- the gas-phase reaction SiCl2(NMe2)2 → SiCl2(NMe2) + NMe2: a collision-limit estimate on PBE0-D3(BJ) (remark: not checked against measurements) log10 of the upper limit to the high-pressure-limit rate constant (s⁻¹) at 200 °C -22.2, log10 of the upper limit to the high-pressure-limit rate constant (s⁻¹) at 300 °C -14.8, log10 of the upper limit to the high-pressure-limit rate constant (s⁻¹) at 400 °C -9.6
- the gas-phase reaction SiCpMe3 → SiCpMe2 + Me: a collision-limit estimate on ωB97M-V//PBE0-D3(BJ) (remark: not checked against measurements) log10 of the upper limit to the high-pressure-limit rate constant (s⁻¹) at 200 °C -24.7, log10 of the upper limit to the high-pressure-limit rate constant (s⁻¹) at 300 °C -17.2, log10 of the upper limit to the high-pressure-limit rate constant (s⁻¹) at 400 °C -11.8
- gas-phase reaction SiHF3 → SiHF2 + F: a collision-limit estimate on CCSD(T)//PBE0-D3(BJ) (remark: not checked against measurements) log10 of the upper limit to the high-pressure-limit rate constant (s⁻¹) at 200 °C -57.6, log10 of the upper limit to the high-pressure-limit rate constant (s⁻¹) at 300 °C -44.4, log10 of the upper limit to the high-pressure-limit rate constant (s⁻¹) at 400 °C -35.2
- gas-phase reaction WF5(OMe) → WF5 + OMe: a collision-limit estimate on ωB97M-V//PBE0-D3(BJ) (remark: not checked against measurements; unsure, as CCSD(T) disagrees) log10 of the upper limit to the high-pressure-limit rate constant (s⁻¹) at 200 °C -20.0, log10 of the upper limit to the high-pressure-limit rate constant (s⁻¹) at 300 °C -13.1, log10 of the upper limit to the high-pressure-limit rate constant (s⁻¹) at 400 °C -8.3
- gas-phase reaction W(iBu)F5 → WF5 + iBu: a collision-limit estimate on ωB97M(2)//PBE0-D3(BJ) (remark: not checked against measurements) log10 of the upper limit to the high-pressure-limit rate constant (s⁻¹) at 200 °C -1.1, log10 of the upper limit to the high-pressure-limit rate constant (s⁻¹) at 300 °C 2.7, log10 of the upper limit to the high-pressure-limit rate constant (s⁻¹) at 400 °C 5.4
- the gas-phase reaction Cu(tfac)2 → Cu(tfac) + tfac, tfac: trifluoroacetylacetonato: a collision-limit estimate on ωB97M(2)//PBE0-D3(BJ) (remark: not checked against measurements) log10 of the upper limit to the high-pressure-limit rate constant (s⁻¹) at 200 °C -9.9, log10 of the upper limit to the high-pressure-limit rate constant (s⁻¹) at 300 °C -4.5, log10 of the upper limit to the high-pressure-limit rate constant (s⁻¹) at 400 °C -0.7
- the gas-phase reaction SnF2(OH)2 → SnF(OH)2 + F: a collision-limit estimate on ωB97M-V//PBE0-D3(BJ) (remark: not checked against measurements) log10 of the upper limit to the high-pressure-limit rate constant (s⁻¹) at 200 °C -33.6, log10 of the upper limit to the high-pressure-limit rate constant (s⁻¹) at 300 °C -24.7, log10 of the upper limit to the high-pressure-limit rate constant (s⁻¹) at 400 °C -18.5
- gas-phase reaction TiMe → Ti + Me: a collision-limit estimate on CCSD(T)//PBE0-D3(BJ) (remark: not checked against measurements; a ground state's spin is unsure; a large T1 diagnostic) log10 of the upper limit to the high-pressure-limit rate constant (s⁻¹) at 200 °C -5.5, log10 of the upper limit to the high-pressure-limit rate constant (s⁻¹) at 300 °C -1.8, log10 of the upper limit to the high-pressure-limit rate constant (s⁻¹) at 400 °C 0.8
- gas-phase reaction Zr(NMe2)3(NEtMe) → Zr(NMe2)3 + NEtMe: a collision-limit estimate on PBE0-D3(BJ) (remark: not checked against measurements) log10 of the upper limit to the high-pressure-limit rate constant (s⁻¹) at 200 °C -19.2, log10 of the upper limit to the high-pressure-limit rate constant (s⁻¹) at 300 °C -12.4, log10 of the upper limit to the high-pressure-limit rate constant (s⁻¹) at 400 °C -7.6
- gas-phase reaction ZrCl3(OAc) → ZrCl3 + OAc: a collision-limit estimate on ωB97M-V//PBE0-D3(BJ) (remark: not checked against measurements) log10 of the upper limit to the high-pressure-limit rate constant (s⁻¹) at 200 °C -38.4, log10 of the upper limit to the high-pressure-limit rate constant (s⁻¹) at 300 °C -28.4, log10 of the upper limit to the high-pressure-limit rate constant (s⁻¹) at 400 °C -21.4
- gas-phase reaction GaMeF2 → GaMeF + F: a collision-limit estimate on ωB97M-V//PBE0-D3(BJ) (remark: not checked against measurements) log10 of the upper limit to the high-pressure-limit rate constant (s⁻¹) at 200 °C -41.3, log10 of the upper limit to the high-pressure-limit rate constant (s⁻¹) at 300 °C -31.1, log10 of the upper limit to the high-pressure-limit rate constant (s⁻¹) at 400 °C -23.9
- gas-phase reaction Ti(MeCp)(OMe)3 → Ti(MeCp)(OMe)2 + OMe: a collision-limit estimate on ωB97M(2)//PBE0-D3(BJ) (remark: not checked against measurements) log10 of the upper limit to the high-pressure-limit rate constant (s⁻¹) at 200 °C -20.4, log10 of the upper limit to the high-pressure-limit rate constant (s⁻¹) at 300 °C -13.4, log10 of the upper limit to the high-pressure-limit rate constant (s⁻¹) at 400 °C -8.5
- gas-phase reaction PtCl2(cod) → PtCl2 + cod, cod: 1,5-cyclooctadiene: a collision-limit estimate on PBE0-D3(BJ) (remark: not checked against measurements; spin-orbit coupling is treated only roughly) log10 of the upper limit to the high-pressure-limit rate constant (s⁻¹) at 200 °C -14.8, log10 of the upper limit to the high-pressure-limit rate constant (s⁻¹) at 300 °C -8.9, log10 of the upper limit to the high-pressure-limit rate constant (s⁻¹) at 400 °C -4.7
- gas-phase reaction ScCl3(thf) → ScCl3 + THF, thf: tetrahydrofuran: a collision-limit estimate on r2SCAN-D4//PBE0-D3(BJ) (remark: not checked against measurements) log10 of the upper limit to the high-pressure-limit rate constant (s⁻¹) at 200 °C 0.7, log10 of the upper limit to the high-pressure-limit rate constant (s⁻¹) at 300 °C 3.7, log10 of the upper limit to the high-pressure-limit rate constant (s⁻¹) at 400 °C 5.8
- gas-phase reaction [InHMe2]2 → 2 InHMe2: a collision-limit estimate on CCSD(T)//PBE0-D3(BJ) (remark: not checked against measurements) log10 of the upper limit to the high-pressure-limit rate constant (s⁻¹) at 200 °C 8.3, log10 of the upper limit to the high-pressure-limit rate constant (s⁻¹) at 300 °C 10.3, log10 of the upper limit to the high-pressure-limit rate constant (s⁻¹) at 400 °C 11.7
- gas-phase reaction YCp3(NH3) → YCp3 + NH3: a collision-limit estimate on ωB97M-V//PBE0-D3(BJ) (remark: not checked against measurements) log10 of the upper limit to the high-pressure-limit rate constant (s⁻¹) at 200 °C 8.5, log10 of the upper limit to the high-pressure-limit rate constant (s⁻¹) at 300 °C 9.9, log10 of the upper limit to the high-pressure-limit rate constant (s⁻¹) at 400 °C 10.9